First-principles data

With rev-vdW-DF2, we obtain for an ordered monolayer of the alkyne C10H18 (R-C≡CH → RCC* + ½ H2, R = octyl) on pristine (100) face of TiN (remark: this kind of calculation missed its lab check) a packing density with the lowest energy per molecule (out of 3.2, 3.74 and 4.48) of 4.48 molecules/nm².
Calculations on an ordered monolayer of the thiol C11H25NS (R-SH → RS* + ½ H2, R = 11-aminoundecyl) on adsorbate-free Au(111) surface with BEEF-vdW on rev-vdW-DF2 geometries (remark: this kind of calculation missed its lab check; without the metal adatoms that real thiolates bind; without the herringbone reconstruction) yield a packing density with the lowest energy per molecule (out of 3.92, 4.58 and 5.49) of 4.58 molecules/nm².
With BEEF-vdW on rev-vdW-DF2 geometries, we obtain for an ordered monolayer of the thiol C12H10S (R-SH → RS* + ½ H2, R = biphenyl-4-yl) on adsorbate-free Mo(110) surface (remark: this kind of calculation missed its lab check) a packing density with the lowest energy per molecule (out of 3.58, 4.09 and 4.77) of 4.09 molecules/nm².
With r2SCAN+rVV10 on rev-vdW-DF2 geometries, we obtain for an ordered monolayer of the carboxylic acid C7H6O2 (R-COOH → RCOO* + ½ H2, R = phenyl) on adsorbate-free Cu(100) surface (remark: this kind of calculation missed its lab check) a packing density with the lowest energy per molecule (out of 3.94, 4.51 and 5.26) of 3.94 molecules/nm².